DFT results

## Na3TaNb2O9 (Cm)
PBEsol results
remark: doubtful
hole mass (harmonic mean over directions): 1.624 m_e

## LiLaNb$_{2}$O$_{7}$ (I$\bar{4}$m2, tetragonal)
r2SCAN results
hole mass (harmonic mean over directions): 1.518 m_e

## Bi1 Cs2 I6 Na1 (Fm-3m), +0.75% biaxial strain parallel to (111)
PBE results
remark: doubtful
hole mass (harmonic mean over directions): 1.074 m_e

## w-BN (P6$_{3}$mc, hexagonal), -1.6% biaxial strain parallel to (11$\bar{2}$0)
PBEsol results
hole mass (harmonic mean over directions): 0.690 m_e
energy relative to the unstrained cell: 10.41 meV/atom
mean in-plane stress, positive in tension: -17.68 GPa

## ordered Hf$_{0.75}$Zr$_{0.25}$Se$_{2}$, nanosheet, +1.5% uniaxial strain along the shortest lattice vector
PBE results
hole mass (harmonic mean over directions): 0.179 m_e
energy relative to the unstrained cell: 1.751 meV/atom
uniaxial stress, positive in tension: 0.940 N/m

## BaCaZr$_{2}$O$_{6}$ (I$\bar{4}$2m, tetragonal)
PBEsol results
hole mass (harmonic mean over directions): 1.311 m_e

## Sc$_{2}$InAlN$_{4}$ (P2/m, monoclinic), -2% biaxial strain parallel to (010)
PBE results
remark: doubtful
hole mass (harmonic mean over directions): 0.459 m_e

## SiO2 (P6222), +3% uniaxial strain along [0001]
PBE+D3(BJ) results
remark: doubtful
hole mass (harmonic mean over directions): 2.164 m_e